Calculated properties

crystal; symmetry; functional; mean atomic volume [Å³/atom]
Y6TiBi2; #189; r2SCAN+rVV10; 29.4
Ca3Au5Zn6; #59; r2SCAN; 19.2
RuRhPt4; #123; r2SCAN; 14.8
Fr2SnAt2Cl2; #139; r2SCAN+rVV10; 43.7